Computed values

Formula	Symmetry	Case	measured	Method	Remark	Result
antiperovskite AlTi3N	-	under uniaxial strain of -1.5% in the [110] direction	-	MACE-MPA-0+D3(BJ) (machine-learned potential)	without LO-TO splitting	highest-frequency Γ mode without LO–TO splitting 551 cm⁻¹
CuInSe2	R3m	-0.75% biaxial strain in the (10-10) plane	unstrained CuInSe2 (I-42d): band gap = 1.04 eV (298 K)	PBE	-	calculated energy band gap 0.0 eV
barium strontium hafnium oxide Ba2SrHf3O9	P-3m1, no. 164	-	-	SevenNet-l3i5 (machine-learned potential)	-	lowest zone-center optical phonon frequency (negative if imaginary) -45.21 cm⁻¹
thortveitite-type Mn2P2O7	C2/m, no. 12	ε_biax = +1% in the (100) plane	-	SevenNet-0 (machine-learned potential)	-	elastic strain energy 1.262 meV atom⁻¹; average of the two in-plane principal stresses (tension taken as positive) 1.690 GPa
Sr2ScBiO6	C2/c	-	-	SevenNet-l3i5+D3(BJ) (machine-learned potential)	-	mean atomic volume 14 A^3/atom
NbSiC2	P63mc	at 10 GPa	-	optB88-vdW	-	average DOS within approximately ±0.2 eV of the Fermi level 0.452 states/eV per atom
zirconium tin sulfide ZrSnS4	P-3m1, no. 164	fixed VSnS4 cell	-	PBE+D3(BJ)	-	average nearest-neighbor distance ⟨d_NN⟩ 2.521 Å; mean Zr-site bond distance (CN = 6) 2.519 Å
GaLiCs2H4F2	C2/m, no. 12	-	-	GLLB-SC	-	m_e* 0.68 mₑ
Sr2NdIn intermetallic	Fm-3m, no. 225	-	-	PET-OMat-S (machine-learned potential)	-	lowest zone-center optical phonon frequency (negative if imaginary) 44.09 cm⁻¹
ordered SnSe0.75S1.25	Cm, no. 8	-	-	r2SCAN+rVV10	-	heat of formation -0.5 eV atom⁻¹
Al2InP2As	Imm2, no. 44	-	-	GFN1-xTB (tight binding)	-	bulk modulus 67 GPa
ThB2C	R-3m, no. 166	-	-	MACE-MPA-0 (machine-learned potential)	-	heat of formation -0.6 eV atom⁻¹
MgZn5O6	P31m	-	-	PBE	-	mean atomic volume 12 A^3/atom
scandium tantalum chloride ScTaCl8	P2, no. 3	+6.75% [010]/[100] shear strain	-	PBE+D3(BJ)	-	average nearest-neighbor distance ⟨d_NN⟩ 2.341 Å; shortest Ta nearest-neighbour distance 2.257 Å; maximum distance from Ta to its first-shell neighbors 2.507 Å
Zn5Se2Te3	Cm	-	-	SevenNet-0 (machine-learned potential)	without LO-TO splitting	highest-frequency Γ mode without LO–TO splitting 188 cm⁻¹
Cs4HFBr2	Cmmm, no. 65	-	-	WC	-	m_e* 0.70 mₑ
2H-InAs	-	-	a = 4.274 Å (wurtzite); InAs (cubic, F-43m): density = 5.67 g/cm³ (298 K)	PBE	-	density 5.317 g/cc; average nearest-neighbor distance ⟨d_NN⟩ 2.678 Å; a-axis lattice constant 4.367 Å; lattice constant c 7.175 Å; mean As-site bond distance (CN = 4) 2.680 Å
copper gallium aluminum oxide Cu2GaAlO4	P-3m1, no. 164	under uniaxial strain of +2% in the [0001] direction	-	PBEsol	-	average transverse strain -0.532 %
GeSSe	-	sheet, +1.5% biaxial strain in its plane	-	MACE-MPA-0 (machine-learned potential)	without LO-TO splitting	highest-frequency Γ mode without LO–TO splitting 295 cm⁻¹
gallium scandium oxide Ga3ScO6	R3, no. 146	R3-ordered, unlike-pair fraction 50%	-	PBEsol	-	mean atomic volume 10 A^3/atom
barium lead fluoride BaPbF6	R-3m, no. 166	-	-	SevenNet-0 (machine-learned potential)	-	isotropic shear modulus μ (Hill approximation) 12.29 GPa; Young's modulus (Voigt–Reuss–Hill average) 33.76 GPa; second-order elastic constant C11 61.71 GPa; second-order elastic constant C12 43.01 GPa; second-order elastic constant C13 26.49 GPa; second-order elastic constant C33 86.11 GPa
tantalum niobium nitride TaNb6N7	R-3, no. 148	at a pressure of 3 GPa	-	PBEsol	-	average DOS within approximately ±0.4 eV of the Fermi level 0.417 states/eV per atom
thallium silver oxide TlAg3O2	R-3m, no. 166	at a pressure of 7.5 GPa	-	r2SCAN+D4	-	average DOS within approximately ±0.2 eV of the Fermi level 0.041 states/eV per atom
CuGaS2	P63/mmc	-	-	MACE-MPA-0 (machine-learned potential)	-	isotropic shear modulus μ (Hill approximation) 21.16 GPa; Young's modulus (Voigt–Reuss–Hill average) 57.74 GPa; second-order elastic constant C11 90.32 GPa; second-order elastic constant C12 42.62 GPa; second-order elastic constant C13 43.56 GPa; second-order elastic constant C33 257.7 GPa